Calculated properties

## low-density a-InGaZnO4 (ρ = 4.75 g/cm³), 8 O atoms (those within 4 Å of the defect) at an O vacancy (charge 0; the missing O was bonded to 1 In and 1 Ga; nearest metals In at 1.6 Å, Ga at 1.6 Å, In at 3.2 Å, Zn at 3.6 Å and Ga at 3.8 Å)
DFT (r2SCAN) results
remark: not checked against measurements; a learned potential made the glass
average defect-induced change in the initial-state O 1s binding energy of the same atoms: 0.00 eV